Computed values

With transition-state theory on r2SCAN+rVV10 (no better than guessing on published processes), we obtain for the initial uptake of MoCl5 after the inhibitor bis(dimethylamino)dimethylsilane (100 Pa; a layer with a one-molecule gap in each cell wherever it stays) on pristine Mo(110) compared to a-SiO$_2$ with a surface OH density of 4.1 per nm² (p$_{precursor}$ = 10 Pa) (remark: this method missed its lab check on sticking probabilities; first steps on ideal surfaces, not a film's selectivity; one patch of a glass that a learned potential made; the slab has a lower form; this approach missed its lab check on selectivity; uptake on Mo(110) is rough) a lg of the substrate-to-substrate uptake rate ratio, Mo(110) divided by SiO$_2$, T = 250 °C of 4.9.